DFT results

Within SevenNet-l3i5 (machine-learned potential), NaCl-type TmS is found to have an atomic volume of 20 Å3/atom.
Within r²SCAN, Mo substituting for Ta in TaO2F in Ima2 (1 in 8) (remark: doubtful: it includes the strain energy of another functional's geometry) is found to have an energy of substitution of 3.8 eV.
MgCd2CuO4 in Cmmm, No. 65 was studied in HSE, where its calculated band gap equals 1.7 eV.
Cs3AuGe4 in Pmmn, No. 59 was studied in vdW-DF3-opt1 (remark: doubtful: it includes the strain energy of another functional's geometry), where its formation energy from the elements equals -0.3 eV atom⁻¹.
Within DFT-LDA, a lead substitutional on gallium (site 2 of 2) in In2GeGa2Te5 in Cm, No. 8 (1 of 6 replaced) is found to have a DOS within ~0.4 eV of E_F of 0.341 states/eV per atom.
A 2D form of WSTe in R3m, No. 160 (1-layer slab) was studied in HSE06+D3, where its calculated band gap equals 1.9 eV.
Within MS0, δ-WN in P-6m2, No. 187 is found to have a DOS within ~0.4 eV of E_F of 0.500 states/eV per atom.
A gold substitutional on silver (next to 7 Ag and 6 Cu) in Ag5Cu3 in Pmm2, No. 25 (1 of 20 replaced) was studied in r²SCAN+SOC, where its DOS within ~0.4 eV of E_F equals 0.272 states/eV per atom.
Within rev-vdW-DF2, neutral antisite silver on the zinc sublattice (14-fold site) in AgCu2Zn3 in P4/mmm, No. 123 (supercell of 24 atoms) (remark: doubtful) is found to have a DOS within ~0.4 eV of E_F of 0.243 states/eV per atom.
Within r²SCAN+rVV10, ordered InAs0.4Sb0.6 in Cm, No. 8 (remark: doubtful: it includes the strain energy of another functional's geometry) is found to have a formation energy from the elements of -0.3 eV atom⁻¹.
A germanium substitutional on tin in Au2AgIn2Sn in P-4m2, No. 115 (1 of 4 replaced) was studied in GGA-PBEsol, where its DOS within ~0.4 eV of E_F equals 0.350 states/eV per atom.
The (11-20) surface of ScCuIn in P63/mmc (6.7 Å film) was studied in r²SCAN (remark: doubtful), where its DOS within ~0.2 eV of E_F equals 0.846 states/eV per atom.
Within r²SCAN, Na2CdGeSe4 in I-4 is found to have an a-axis length of 6.725 Å and a c lattice constant of 10.12 Å.
Within GGA-PBEsol, the SrInP (100) surface in P4/nmm, No. 129 (d_slab = 6.4 Å) (remark: doubtful) is found to have an E_vac − E_F of 3.7 eV.
Within SG4, AuGa in Pnma, No. 62 is found to have a calculated band gap of 0.0 eV. In experiments on it, the band gap is 0 eV (B31, a metal, no gap).
Ca2PdIn in P4/mmm, No. 123 was studied in GGA-PBEsol, where its DOS within ~0.2 eV of E_F equals 0.483 states/eV per atom, its mean magnitude of the group velocity on the Fermi surface equals 6.519 10⁵ m/s, its Hill-averaged shear modulus G_H equals 21.43 GPa, its Young's modulus E in the Hill approximation equals 56.00 GPa, its elastic modulus C11 equals 75.35 GPa and its elastic modulus C12 equals 30.54 GPa.
Within MS0, MgLa3Ce3Sn in P-4m2, No. 115 (remark: doubtful) is found to have an atomic volume of 30 Å3/atom.
Within r²SCAN, SrMg3Hf2Zr2Sb8 in C2/m, No. 12 is found to have a mass density of 6.442 g/cc, an average distance from each atom to its closest neighbor of 2.947 Å, an a-axis length of 14.39 Å, a unit cell dimension b of 8.307 Å, a c lattice constant of 8.668 Å and an interaxial angle β in the conventional cell of 123.6 deg.
O substituting for N (site 4 of 4) in ZrTi2N3 in P-3m1 (1 in 24) was studied in r²SCAN+D3(BJ) (remark: doubtful: it includes the strain energy of another functional's geometry), where its energy of substitution equals -1.5 eV.
Within DFT-LDA, the NaIn2I3 (001) surface in Immm, No. 71 (d_slab = 7.2 Å) is found to have an E_vac − E_VBM of 5.0 eV.
AgIrAu10 in P-1, No. 2 was studied in GGA-PBEsol, where its mean nearest-neighbour (NN) distance of silver for a coordination number of 12 equals 2.866 Å.
A selenium substitutional on sulfur in PtSbS in P2_13, No. 198 (1 of 8 replaced) was studied in r²SCAN, where its DOS within ~0.4 eV of E_F equals 0.402 states/eV per atom.
Within HSE, a selenium substitutional on oxygen (4-fold site) in orthorhombic LaTiO3 in Pnma, No. 62 (1 of 24 replaced) is found to have a DOS within ~0.4 eV of E_F of 0.334 states/eV per atom.
An iridium substitutional on rhodium (13-fold site) in YSc2Rh3 in P4/mmm, No. 123 (1 of 12 replaced) was studied in GGA-PBEsol, where its DOS within ~0.4 eV of E_F equals 0.439 states/eV per atom.